First-principles data

Task: estimate the r2SCAN meta-GGA result for UCoP2 in P4/nmm (+3% uniaxial strain along [001], other dimensions held) (remark: doubtful).
Answer: energy difference ΔE with respect to the unstrained lattice 9.287 meV atom⁻¹ and tension-positive uniaxial stress 5.980 GPa

Q: What does rMGGAC give for CaMn2O5 in Pmmn (+3% uniaxial strain along [001])?
A: The highest spin moment of any atom is 2.750 μ_B.

Q: What does GGA-PBEsol give for MgCd2Hg2Se5 in R3m?
A: The calculated band-gap energy is 0.00 eV.

Task: estimate the HSE06 hybrid DFT result for a sheet of ScSbSe3 (in-plane strain: +0.8%, biaxial).
Answer: calculated band-gap energy 1.58 eV

Task: estimate the GGA-PBEsol result for HgLi2SiS2Se2 in Fmm2, no. 42.
Answer: atomic volume 22.1 Å3/atom

Q: What does SOGGA give for MgAu4Ca5 in P4/mmm, no. 123 (uniaxial [001] strain of -2.4%)?
A: The tension-positive uniaxial stress is -0.923 GPa.

Q: What does GGA-PBEsol give for InPt5Ge in P4/mmm, no. 123 ((001) biaxial strain, ε = +0.75%)?
A: The atomic volume is 16.2 Å3/atom.

Task: estimate the HSE06 hybrid DFT result for TiCu2SrS4 in I222, no. 23 (under 3 GPa pressure).
Answer: calculated band-gap energy 0.97 eV

Q: What does r2SCAN+rVV10 give for Mo8Cr2Ta in C2/m, no. 12 (keeping the TaW2Mo8 lattice)?
A: The density of states within about 0.4 eV of the Fermi energy is 0.609 states/eV per atom.

Q: What does MACE-MPA-0 (machine-learned potential) give for Ni6PtSn in P4/mmm, no. 123?
A: The formation energy per atom is -0.11 eV per atom.

Task: estimate the LDA (VWN) result for Sn2Al6Mn in P-62m, no. 189.
Answer: magnetization M 0.04 μB/atom

In the lab, unstrained MoTe2 (2H, P63/mmc) shows a band gap of 1.0 eV (bulk, indirect).
Task: estimate the r2SCAN+rVV10 result for 2H-MoTe2 in P63/mmc (+1.5% biaxial strain in the (11-20) plane, other dimensions held).
Answer: calculated band-gap energy 0.91 eV